Simulation summary

Crystal & Symmetry & Theory & Result \\
\hline
SrO & P63/mmc & PBEsol's harmonic phonons & band gap shift due to zero-point motion in a fixed cell -354 meV; phonon-induced band gap shift at room temperature excluding thermal expansion -409 meV \\
TiNiB & #63 & fully quasi-harmonic phonons in HSE06 (with r2SCAN's k-mesh correction) & HSE06 fully quasi-harmonic mean linear CTE at room temperature 8.2 10⁻⁶/K \\
Sc$_{9}$Mo$_{11}$Ge$_{4}$Si$_{12}$ & #6 & r²SCAN & cell volume per atom 16 Å^3/atom \\
HfWRe$_{2}$N$_{6}$ & #20 & r²SCAN & calculated E$_{g}$^dir 0.17 eV \\